First-principles data

formula & symmetry & functional & remark & enthalpy of formation [eV per atom] \\
\hline
VZn3Ga3 & R-3m & MS1 & doubtful: it includes the strain energy of another functional's geometry & -0.1 \\
Sc$_{6}$IrRu$_{3}$Tl$_{2}$ & #107 & PET-OMat-S (machine-learned potential) & - & -0.6 \\
KRb2YI6 (potassium rubidium yttrium iodide) & R-3 & r²SCAN & - & -1.8 \\
ScZr2Zn6 & P6/mmm & r²SCAN & - & -0.4 \\